Simulation summary

CrMoV2 in P4/mmm, No. 123 by DFT-LDA -> Debye temperature (elastic) 445.0 K
silver hydrogen difluoride in P63/mmc, No. 194 by r²SCAN -> volume 14.0 Å3/atom
As2BaMnO2SrZn2 in I4mm, No. 107, biaxially strained by -0.5% in the (001) plane by GGA-PBEsol -> calculated bandgap 0.00 eV
In3O6Sn2Ti in C2/m, No. 12, C2/m configuration, 56% heteroatomic pairs by r²SCAN -> crystal density 6.688 g/cm³, average nearest-neighbor distance 2.108 Å, unit cell dimension a 13.32 Å, lattice constant b 9.684 Å, c lattice constant 5.644 Å, conventional unit cell angle β 98.17 deg
orthorhombic dibismuth triselenide, biaxially strained by +1.5% in the (001) plane by GGA-PBEsol -> electron effective mass m* 0.18 mₑ; vs measured: unstrained Bi2Se3 (R-3m): electron mass 0.155 m_e
GeSc5Te4 in I4/m, No. 87, +4.5% shear, axes [100] and [001] by r²SCAN -> average DOS within approximately ±0.2 eV of the Fermi level 0.612 states/eV per atom, total energy per atom referenced to zero strain 4.637 meV atom⁻¹, shear stress σs 1.319 GPa
MgC2 in P42/mnm, +0.8% biaxial strain in the (001) plane by HSE -> strain perpendicular to the (001) plane -0.555 %
Pt2NiAgCo8 in P2/m, +1% uniaxial strain along [010] by EAM (force field) -> total energy per atom referenced to zero strain 0.270 meV atom⁻¹, tension-positive uniaxial stress 0.754 GPa
AuW3 in Pm-3n, No. 223, -0.8% strain applied along the [111] axis by HISS -> volume 15.8 Å3/atom
Pb2SnMgTe4 in R-3m by GGA-PBEsol -> volume 31.0 Å3/atom
InNiSe8Ti4 in F-43m, No. 216 by r²SCAN (remark: doubtful) -> formation energy per atom -1.11 eV atom⁻¹
V2Se3 in P-31c, on the lattice of Cr2Se3 by MS1 -> net magnetic moment μ 0.80 μB per atom
Al4InN2P3 in R3m, No. 160, biaxially strained by +2% in the (0001) plane, cell otherwise fixed by r²SCAN -> total energy per atom referenced to zero strain 10.14 meV atom⁻¹, mean in-plane stress σ∥ (positive = tensile) 4.615 GPa
HfSe6TaTi in P3m1, No. 156 by r2SCAN+rVV10 -> volume 23.1 Å3/atom
CdCu2In2Se5 in Cm, No. 8, biaxially strained by -1.6% in the (001) plane by GGA-PBEsol -> volume 24.6 Å3/atom
β-tungstia in Pbcn, No. 60, external pressure of 12 GPa by r²SCAN (remark: doubtful: the result may have an error that comes from the set-up or the analysis) -> orientationally averaged effective hole mass (harmonic average) 3.895 mₑ